First-principles data

Formula & Case & Method & Remark & Segregation energy from the ninth atomic layer to the top atomic layer, with that site's H gone to the gas as ½ H2 (negative if favourable) [eV] \\
\hline
H-covered Si(001)-2×1, strained by −3.0% in its plane & neutral S atom on Si's site, 2.22 nm² cell & r2SCAN+rVV10 & this method missed its lab check; a carrier lies partly on the slab's underside; a state is metallic, and so sensitive to the k-mesh & -1.24 \\